Calculated properties

Ta3W12Mo (space group C2/m)
functional: r2SCAN+D3(BJ)+SOC
density of states within about 0.4 eV of the Fermi level: 0.363 states/eV per atom

ZnTiO3 (space group Cmc21)
functional: GGA-PBEsol
formation energy: -2.40 eV/atom
experiment: ZnTiO3 (R-3): formation enthalpy = -309.1 kcal/mol, or -2.681 eV/atom (298 K)

WMo4S4Se6, sheet
functional: DFT-LDA
remark: doubtful
ionization energy: 6.01 eV

BaCu2Te2 (space group Pnma), (010) surface, film thickness 4.4 Å
functional: DFT-LDA
computed smallest direct gap: 1.461 eV

MgVCo2 (space group P4/mmm), (110) surface, film thickness 4.0 Å
functional: GGA-PBEsol
density of states within about 0.2 eV of the Fermi level: 1.039 states/eV per atom
largest spin moment on one atom: 0.000 μB

MnFePd2PtNi3 (space group Pmmm)
functional: PBEsol+DMFT
largest lasting moment of a d shell in the paramagnet: 3.819 μB
largest instantaneous moment of a d shell: 3.939 μB

Ba2Pd6GaAs (space group R-3m)
functional: PET-MAD-S 1.6 (machine-learned potential)
remark: without LO-TO splitting
highest zone-center phonon frequency: 279 cm-1

AuSn4, (010) film, ≈12 Å thick, Sn → Sb substitution at the outermost Sn sites
functional: SOGGA
work function: 4.38 eV

Mo3Ti2S5Se5 (space group Cm)
functional: r²SCAN
computed band gap: 0.00 eV

Pt3SnSeS7 (space group Cm), neutral F_i center, 24 atoms per supercell, pure elements as reference
functional: HSE06+D3(BJ)
remark: doubtful: it includes the strain energy of another functional's geometry
formation energy: -0.41 eV

Co3AlSi5 (space group C2/c)
functional: GGA-PBEsol
remark: without LO-TO splitting
highest zone-center phonon frequency: 397 cm-1

Rh3Cu (space group P-6m2)
functional: GGA-PBEsol
lowest optical phonon at the zone centre (negative if imaginary): 93.12 cm⁻¹

FePt (space group Pmma), neutral V_Pt center, simulation box of 32 atoms
functional: r²SCAN
mean outward shift of the defect site's first shell of neighbours: -0.023 Å
largest shift of a host atom: 0.130 Å

Ti2Pd2InSb (space group Fdd2), neutral Ti_i center, simulation box of 24 atoms
functional: r²SCAN
largest shift of a host atom: 0.131 Å

Fr2ScAgCl6 (space group I4/mmm), O_Cl center, 1 out of 18
functional: r²SCAN
net spin moment of the cell: 1 μB
largest spin moment on one atom: 0.197 μB

Ag3PtCu2Al10 (space group Amm2)
functional: GGA-PBEsol
volume: 15.2 Å³/atom

ordered PtS1.25Te0.75 (space group Pm), sheet, 2L
functional: rVV10
cleavage energy: 0.62 J/m2

Hf2Pd2Te7Cl (space group Cm), far pair
functional: r2SCAN+rVV10+SOC
remark: doubtful: it includes the strain energy of another functional's geometry
interaction energy of the pair (negative for attraction): -0.464 eV

InGa2Te4 (space group I-4), neutral V_Te center, simulation box of 35 atoms
functional: AM05
density of states within about 0.4 eV of the Fermi level: 0.236 states/eV per atom

SiN2 (space group Pa-3), F substituting for N, 1 in 16
functional: AM05
remark: doubtful: it includes the strain energy of another functional's geometry
substitution energy: 0.10 eV

CrCoPt2 (space group I4/mmm), (100) surface, 5.6 Å film
functional: r²SCAN
remark: not the ground state
density of states within about 0.2 eV of the Fermi level: 0.815 states/eV per atom
spin polarisation near the Fermi level: 10.49 %
largest spin moment on one atom: 3.680 μB

FeB (space group Cmcm)
functional: DFT-LDA
net magnetic moment: 0.54 μB/atom
experiment: FeB (Pnma): saturation moment per atom = 0.56 μB (extrapolated to 0 K)

LiUN2 (space group I41/amd), Y substituting for U, 25% Y
functional: GGA-PBEsol
density of states within about 0.4 eV of the Fermi level: 0.775 states/eV per atom
spin polarisation near the Fermi level: 26.23 %
net spin moment of the cell: 0.949 μB
largest spin moment on one atom: 0.280 μB

ordered AgCl0.5Br0.5 (space group I-42d), (110) surface, film thickness 4.2 Å
functional: MS2
remark: doubtful: it includes the strain energy of another functional's geometry
surface energy: 0.09 J/m2

Fe6B2Si (space group Immm), Co substituting for Fe (10-fold site), 1 in 24
functional: SOGGA
remark: doubtful: it includes the strain energy of another functional's geometry
substitution energy: -0.11 eV

SrPdIn (space group P-62m)
functional: DFT-LDA
computed band gap: 0.00 eV

Hf2PtS4Se2 (space group P3m1), As_Se center (next to 3 Hf), 25% As substitution
functional: HSE06+D3(BJ)
computed gap between filled and empty levels: 0.000 eV

Pb2SnSTe2 (space group P-3m1), P_S center, 1 out of 4
functional: DFT-LDA
remark: doubtful
substitution energy: 1.42 eV

Pb2Sn4Se5Te (space group P3m1), neutral Pb_i center, simulation box of 36 atoms
functional: r²SCAN
largest shift of a host atom: 2.953 Å

In2Ga6As5Sb3 (space group P3m1), Se_Sb center (next to 1 Ga and 3 In), 1 out of 9
functional: SG4
computed gap between filled and empty levels: 0.000 eV

CuMoO4-III, H_O center (next to 1 Cu and 2 Mo), 6.25% H substitution
functional: r²SCAN
remark: not the ground state
net spin moment of the cell: 3 μB
largest spin moment on one atom: 0.613 μB

Co8PdS8 (space group I4/mmm)
functional: HSE
density of states within about 0.4 eV of the Fermi level: 0.356 states/eV per atom